Simulation summary

rev-vdW-DF2 run on Al(N(CH3)2)(acac) adsorbed on Al/Ni-terminated NiAl(110), acac: acetylacetonate finished: d_min(Al–Ni), adsorbate Al to surface Ni = 2.30 angstrom, shortest bond from adsorbate Al to surface Al = 2.85 angstrom, d_min(N–Al), adsorbate N to surface Al = 2.08 angstrom, d_max(C-C) within the adsorbate = 1.49 angstrom, length of the Al–O bond in the adsorbed state = 1.83 angstrom, length of the C–O bond in the adsorbed state = 1.30 angstrom